compound  case  functional  remark  Fermi contact hyperfine coupling of ¹⁰³Rh [MHz]  anisotropic ¹⁰³Rh hyperfine constant b (A∥ = a + 2b) [MHz]
4H-silicon carbide  Rh substituting for Si, 4H polytype, charge -1, spin 1, on the hexagonal site of Si, about Cs symmetry, nucleus: Rh with 4 C at 2.01 to 2.08 Å, part of the defect and with the most spin  r2SCAN on HSE06 geometries  transition-metal guests' couplings missed their lab check; the ground state is unsure; the orbital term is left out, and may be large  22.9  8.89